Compound & Space group & Case & Functional & Incompressibility [GPa] \\
\hline
Na2SrMnP2O8 & P-3m1 & - & SevenNet-l3i5 (machine-learned potential) & 76 \\
Ir$_8$Ni & I4/mmm & - & PET-OMat-S (machine-learned potential) & 315 \\
Li2HgGeS2Se2 & Fmm2 & on the lattice of Li2HgSiS2Se2 & GGA-PBEsol & 44 \\
Y$_2$NBi & P4/nmm & - & PET-MAD-S 1.6 (machine-learned potential) & 72 \\